With HSE06+D3, we obtain for trigonal calcium astatide (CaAt$_{2}$) (P$\bar{3}$m1, #164) a calculated E$_{g}$ of 3.91 eV.
Calculations on hexagonal Hf$_{4}$CuC$_{2}$S (P$\bar{6}$m2, #187) with HSE03 yield a density of electronic states g(E) within roughly 0.2 eV on either side of the Fermi level of 0.510 states/eV per atom.
Calculations on rhombohedral Ba$_{3}$SrSi$_{8}$ (R32, #155) with DFT-PBEsol yield a calculated E$_{g}$ of 0.00 eV.
With HSE12s, we obtain for VCrB2 (Amm2) (at 10 GPa) a minimum optical phonon frequency ω$_{min}$ at the Γ point (imaginary modes negative) of 300.8 cm^-1.
With PET-MAD-S 1.6 (machine-learned potential), we obtain for LuSc2InN (P4/mmm) a formation enthalpy of -1.25 eV/atom.
Calculations on ZrInGa₂ (I-4m2, no. 119) with DFT-HSE06 yield a calculated E$_{g}$ of 0.00 eV.
With DFT (LDA), we obtain for orthorhombic Ga$_{2}$AlAsP$_{4}$ (Amm2, #38) (remark: doubtful: it includes the strain energy of another functional's geometry) a formation enthalpy of -0.17 eV/atom.
With PET-MAD-S 1.6 (machine-learned potential), we obtain for cubic Rb$_{2}$NaBaF$_{6}$ (Fm$\bar{3}$m, #225) a minimum optical phonon frequency ω$_{min}$ at the Γ point (imaginary modes negative) of -84.50 cm^-1.
With DFT-HSE06, we obtain for trigonal HfTiSe$_{2}$Te$_{2}$ (P3m1, #156) (with the lattice vectors of HfZrSe$_{2}$Te$_{2}$) a calculated direct band gap of 0.400 eV.
Calculations on cubic NbCo$_{3}$S$_{4}$ (P$\bar{4}$3m, #215) with MACE-MPA-0 (machine-learned potential) (remark: not the ground state) yield a minimum optical phonon frequency ω$_{min}$ at the Γ point (imaginary modes negative) of 85.36 cm^-1.
With SCAN+rVV10, we obtain for NaAlPoTe (Ima2) an energy relative to the composition-weighted average of NaAlPo$_{2}$ and NaAlTe$_{2}$ in their I4/mcm forms of 3.785 meV atom⁻¹.
Calculations on tetragonal AlBAs$_{2}$ (P$\bar{4}$m2, #115) (-2% (100) biaxial strain) with DFT-PBEsol (remark: without LO-TO splitting) yield a highest optical phonon frequency at Γ of 633 cm^-1.
Calculations on tetragonal Sr$_{2}$MnSnO$_{6}$ (I4/m, #87) (+2.4% equibiaxial strain in (001), other strain components zero) with DD-r²SCANH yield a maximum site-projected spin moment of 2.925 Bohr magnetons.
Calculations on orthorhombic InCu$_{2}$Sb (Pmmm, #47) with DFT (LDA) yield a density of electronic states g(E) within roughly 0.2 eV on either side of the Fermi level of 0.371 states/eV per atom and a mean magnitude of the group velocity on the Fermi surface of 10.39 10⁵ m/s.
With DFT-PBEsol, we obtain for trigonal K$_{2}$SeO$_{3}$ (P$\bar{3}$m1, #164) an average volume per atom of 19.1 Å³/atom.
With DFT-r2SCAN, we obtain for CaYC4 (Cmmm) a unit cell dimension a of 5.284 angstrom, a lattice parameter b of 6.259 angstrom, a unit-cell parameter c of 5.281 angstrom, a calculated density of 3.366 g/cm^3, an average nearest-neighbor distance ⟨d$_{NN}$⟩ of 1.679 angstrom and a shortest bond length from Y to its first coordination sphere of 2.490 angstrom.
Calculations on rhombohedral Nb$_{2}$WAl$_{3}$ (R$\bar{3}$m, #166) with DFT (LDA) yield a calculated E$_{g}$ of 0.00 eV.
With PET-OMAD-S (machine-learned potential), we obtain for In2Ga2P3As (P-4m2) (remark: without LO-TO splitting) a highest optical phonon frequency at Γ of 340 cm^-1.
Calculations on trigonal RbLiSnCl$_{6}$ (P312, #149) with DFT-PBEsol yield a formation enthalpy of -1.47 eV/atom.
With DFT-r2SCAN, we obtain for rhombohedral In$_{3}$Al$_{4}$P$_{7}$ (R3m, #160) (under uniaxial strain of +2.4% in the [1$\bar{1}$00] direction) (remark: without LO-TO splitting) a highest optical phonon frequency at Γ of 468 cm^-1.
Calculations on NbV2Mn3Al6 (Imm2) with DFT-HSE06 yield a highest Γ-point phonon frequency of the simulation cell of 454.2 cm^-1 and an energy relative to the composition-weighted average of VMnAl$_{2}$ and NbMnAl$_{2}$ in their F$\bar{4}$3m forms of 4.643 meV atom⁻¹.
Calculations on cubic BAs (F-43m) (+1.12% shear strain between [110] and [001]) with r²SCAN+rVV10 yield an E$_{strained}$ − E$_{unstrained}$ of 0.848 meV atom⁻¹ and a shear stress σ$_{s}$ of 1.773 GPa.
Calculations on cubic Y$_{2}$AgSn (Fm$\bar{3}$m, #225) with PET-OMAD-S (machine-learned potential) yield a longitudinal wave velocity of the polycrystalline aggregate of 3.788 km/s, a S-wave velocity of the polycrystalline material of 1.866 km/s and a Debye temperature derived from elastic moduli of 215.7 K.
With WC, we obtain for tetragonal NbAg$_{4}$ (I4/m, #87) (remark: doubtful: it includes the strain energy of another functional's geometry) a formation enthalpy of 0.27 eV/atom.
Calculations on tetragonal NiCu$_{2}$Si (I4/mmm, #139) with vdW-DF3-opt2 yield a minimum optical phonon frequency ω$_{min}$ at the Γ point (imaginary modes negative) of 137.8 cm^-1.
With DFT-PBEsol, we obtain for trigonal W$_{2}$Nb$_{4}$C$_{5}$Si (P3m1, #156) a stiffness matrix element C33 of 624.0 GPa, a stiffness matrix element C44 of 121.4 GPa, a ν (Hill average) of 0.289, a longitudinal wave velocity of the polycrystalline aggregate of 6.972 km/s, a S-wave velocity of the polycrystalline material of 3.800 km/s and a Debye temperature derived from elastic moduli of 555.9 K.
With r²SCAN+rVV10, we obtain for orthorhombic CaMgInZn$_{2}$ (F222, #22) (remark: doubtful: it includes the strain energy of another functional's geometry) an energy relative to the composition-weighted average of CaMg$_{2}$Zn$_{2}$ and CaIn$_{2}$Zn$_{2}$ in their I4/mmm forms of -37.06 meV atom⁻¹.
With AM05, we obtain for orthorhombic Hf$_{3}$TiN$_{4}$ (Pmmm, #47) a density of electronic states g(E) within roughly 0.2 eV on either side of the Fermi level of 0.337 states/eV per atom.
With DFT-HSE06, we obtain for tetragonal Co$_{2}$FeSn (P4/mmm, #123) a K$_{0}$ of 136 GPa.
Calculations on orthorhombic Sc$_{2}$S$_{2}$Se (Immm, #71) with DFT-HSE06 yield an average volume per atom of 22.8 Å³/atom.
With DFT-r2SCAN, we obtain for tetragonal KNaZnTe$_{2}$ (I$\bar{4}$m2, #119) a mean clamped-ion dielectric constant of 5.628 and a n$_{avg}$ (long-wavelength limit, mean over directions) of 2.372.
With SevenNet-0+D3(BJ) (machine-learned potential), we obtain for SnPtS4 (P-3m1) an average volume per atom of 19.7 Å³/atom.